Simulation summary

Task: estimate the r²SCAN result for a N self-interstitial in AlN (aluminum nitride) (net spin moment: 0 μB for charge +3, 1 μB for charge +2) (remark: one charge would lose its carrier to a band).
Answer: ΔQ in the one-dimensional configuration coordinate diagram (+3/+2) 3.27 amu^½ Å and largest single-atom relaxation between charge states +3 and +2 0.52 Å

Task: estimate the HSE result for Si at the Hf site near the interface of orthorhombic Hf₀.₅Zr₀.₅O₂(100) on a-SiO₂ (6.3 Å into orthorhombic Hf₀.₅Zr₀.₅O₂ from interface 1, site bonded to 7 O) (remark: one site in one model; a metastable level; this method missed its lab check; includes rebonding).
Answer: ΔQ = (Σ mi ΔR_i²)^½ between charge states +1 and 0 9.0 amu^½ Å

Q: What does r²SCAN give for Hf on In's site next to W on In's site in InGaZnO4 (P2/m) (with its cations ordered, on the In site with 6 O neighbours at a mean 2.19 Å and the In site with 6 O neighbours at a mean 2.19 Å, net spin 1 μB at charge +3 and 2 μB at charge +2, in a metastable form at charge +3) (remark: the pair isn't bound at some charges)?
A: The ΔQ in the one-dimensional configuration coordinate diagram (+3/+2) is 2.01 amu^½ Å and the largest single-atom relaxation between charge states +3 and +2 is 0.11 Å.